With DD-RSH-CAM, we obtain for Ta_{Sc} in wolframite-type TaScO4 in No. 13 an ε(-1/-2) − E_v of 6.54 eV and an E_c − ε(-1/-2) of 0.54 eV.
Calculations on F_{Se} in SbAsSe3 in No. 62 (Wyckoff site 4c, atomic coordinates 0.17, 0.25, 0.97) with HSE (remark: further charges may be stable) yield an ε(+1/-1) − E_v of 0.86 eV and an E_c − ε(+1/-1) of 0.07 eV.
Calculations on the C_{O}-La_{Zr} associate in baddeleyite (ZrO2) with HSE yield an ε(+3/0) − E_v of 3.00 eV, an E_c − ε(+3/0) of 2.21 eV, an acceptor ionization energy (0/-1) of 3.25 eV, an E_c − ε(0/-1) of 1.96 eV, an ε(-1/-3) − E_v of 3.63 eV and an E_c − ε(-1/-3) of 1.57 eV.
Calculations on Te_{Cd} in Cd2HgTe3 in No. 36 with HSE yield an ε(+2/+1) − E_v of 0.15 eV, an E_c − ε(+2/+1) of 0.91 eV, an ε(+1/0) − E_v of 0.27 eV and a donor ionization energy (+1/0) of 0.79 eV.